Calculated properties

Crystal	Functional	Remark	Energy per atom to add monolayer 1 from the unstrained bulk metal (negative if it wets) [eV]	Energy per atom to add monolayer 2 from the unstrained bulk metal [eV]	Energy per atom to add monolayer 3 from the unstrained bulk metal [eV]	Change in surface energy from the first monolayer, against the bulk metal [J/m²]	Binding energy per atom of the first monolayer against free atoms (positive if bound) [eV]	Energy per atom to bury the first monolayer under the substrate's top layer [eV]
pseudomorphic Pt on Ta(100)	RPBE	the same calculation in r2SCAN+rVV10 missed its lab check on wetting	-1.82	-0.15	0.33	-2.61	6.64	1.23